Calculated properties

Within r2SCAN+rVV10, the reaction PH3(g) + Cl* → PH2* + HCl(g) (exchange with a surface group; the two bonds swap partners) at a surface Si atom on Cl-covered Si(001)-2×1 (2.36 nm² cell) (remark: not checked against measurements) is found to have a reactant adsorption energy (negative if bound) of -0.12 eV, an energy of the separated products relative to the separated reactants of 0.46 eV and a ΔE_rxn from the separated reactants to the adsorbed products, prior to desorption of 0.71 eV. gaseous ZrF2(NH2) (name: amidodifluorozirconium) was studied in ωB97M-V//ωB97X-D3(BJ), where its Zr 5s component of the MO hosting the attached electron after geometry relaxation of the anion equals 50 %, its Zr 4d component of the MO hosting the attached electron after geometry relaxation of the anion equals 44 %, its weight of the relaxed anion's excess-electron orbital outside the span of the occupied free-atom shells equals 6 % and its r_rms of the extra electron's orbital in the relaxed anion equals 2.3 Å. Al on Sn's site in rutile SnO2 (P42/mnm) (charge +1, spin 1, about C1 symmetry, nucleus: Sn with 6 O at 2.06 to 2.09 Å, 3.68 Å from the atom with the most spin) was studied in hybrid DFT (HSE06) (remark: the isotropic part lacks core polarization), where its smallest-magnitude ¹¹⁹Sn A-tensor principal component equals 14.3 MHz, its ¹¹⁹Sn HFC tensor principal value (second largest in magnitude) equals 15.0 MHz and its largest-magnitude principal value of the ¹¹⁹Sn hyperfine tensor equals 15.3 MHz. Within PBE0-D3(BJ)//ωB97X-D3(BJ), the gas-phase dissociative ionization e⁻ + Rh(MeCp)(cod) → Rh(MeCp) + cod⁺ + 2 e⁻ (cod: 1,5-cyclooctadiene) (remark: not checked against measurements) is found to have a reaction threshold energy from thermochemistry at 0 K of 12.02 eV. Within LAK on r2SCAN geometries, an In atom (bonded to 4 O and 1 H; to 6 O without the defect; 1.93 Å from the defect) at interstitial H (charge -1; as H on metal; nearest metals In at 1.9 Å, In at 1.9 Å, Zn at 2.9 Å, Ga at 3.1 Å and Zn at 3.7 Å) in amorphous InGaZnO4 (cooled at 270 K/ps) (remark: such values missed their lab check, which had only other elements; a learned potential made the glass; usually not the lowest form at this charge; the sign means little, as η is near 1) is found to have a ¹¹⁵In quadrupolar coupling constant C_Q of -225 MHz. the elementary step MoO2F* + * → MoOF* + O* on Mo(110) was studied in harmonic transition-state theory on RPBE//rev-vdW-DF2, where its log10 k_fwd (s⁻¹) at 200 °C equals 10.5, its log10 k_fwd (s⁻¹) at 300 °C equals 10.9, its log10 k_fwd (s⁻¹) at 400 °C equals 11.1 and its log10 of the reverse rate constant in s⁻¹ at 300 °C, per site at unit coverages equals 6.9. Within hybrid DFT (HSE06), MoSi2-type Zr2Pd (I4/mmm) (r2SCAN structure) is found to have a ρλ along the a axis at constant λ of 12.0 ×10⁻¹⁶ Ω m², a ρ₀λ product along c (constant mean free path approximation) of 14.4 ×10⁻¹⁶ Ω m² and a product of bulk resistivity and electron mean free path ρ0λ (constant λ, conductivity averaged over directions) of 12.7 ×10⁻¹⁶ Ω m². θ-CuAl2 with Cu substituted on Al sites at the (112)[1-10] symmetric tilt grain boundary (one antisite per 0.83 nm² of boundary area) was studied in DFT (PBEsol) (remark: not checked against measurements), where its segregation energy at the most stable site, relative to a substitutional site in bulk CuAl2 (negative = favorable segregation) equals -0.75 eV. hydrogen transfer from adsorbed SiHF to the Si-terminated (10-11) surface of hexagonal MoSi2 to form adsorbed SiF was studied in harmonic transition-state theory on optB88-vdW//rev-vdW-DF2 (remark: the same calculation in rev-vdW-DF2 missed its lab check on barriers; an earlier saddle may be higher; no saddle was found on the path), where its log10 k_fwd (s⁻¹) at 200 °C equals 10.9, its log10 k_fwd (s⁻¹) at 300 °C equals 11.4, its log10 k_fwd (s⁻¹) at 400 °C equals 11.7 and its log10 of the reverse rate constant in s⁻¹ at 300 °C, per site at unit coverages equals 8.5. Within a collision-limit estimate on CCSD(T)//PBE0-D3(BJ), the gas-phase reaction TaF4Cl → TaF3Cl + F (remark: not checked against measurements) is found to have an upper-bound log10 k(p→∞) at 200 °C, with k in s⁻¹ of -45.3, an upper-bound log10 k(p→∞) at 300 °C, with k in s⁻¹ of -34.3 and an upper-bound log10 k(p→∞) at 400 °C, with k in s⁻¹ of -26.6. the (11-25) twin interface in MoP (WC type) was studied in DFT (r2SCAN) (remark: not checked against measurements; may not be converged), where its interfacial work of separation equals 2.76 J/m2. Within DFT-LDA, perovskite-type BaTiO3 ((001) film, -3% epitaxial strain, P4mm phase, pseudocubic a ≤ b, monodomain, at constant strain and T = 0 K) (remark: the same calculation in r2SCAN+rVV10 missed its lab check; the cell is polar, so this may be a frozen ferroelectric's response) is found to have an out-of-plane differential permittivity averaged over fields from −1 to +1 MV/cm of 21.9, a polarisation response to a 1 MV/cm field normal to the film, in the less polarisable sense of 1.83 μC/cm2 and an ESD (1 MV/cm, field normal to film, stiffer sense) of 0.91 J/cm³. Er-doped polar orthorhombic HfO2 (Pca2₁) with Er on 6.25% of cation sites and charge-compensating vacancies on 1.56% of O sites (stress-free, single Hf30Er2O63 special quasirandom structure, lowest-barrier path found without constraints for polarization reversal in 32 formula units) was studied in DFT-LDA (remark: not checked against measurements), where its polarization switching barrier equals 50.0 meV per formula unit. Within ωB97M-V//ωB97X-D3(BJ), the gas-phase dissociation HfF4(OMe2) → HfF4 + Me2O (remark: not checked against measurements) is found to have a bond dissociation energy at 0 K of 0.93 eV. a single Fe adatom supported on a MoS2 monolayer sheet (unreacted with the surface) was studied in r2SCAN+rVV10 (remark: this method missed its lab check), where its binding energy relative to the free atom (positive = bound) equals 2.07 eV. Within DFT (PBEsol), Li/Sc co-substituted ZnO in the layered hexagonal phase, kept flat, with cation-site fractions of 25% and 25%, respectively (stress-free, Zn24Li12Sc12O48 SQS supercell, one configuration) (remark: not checked against measurements) is found to have a relative energy with respect to the wurtzite phase of 2.7 meV per formula unit.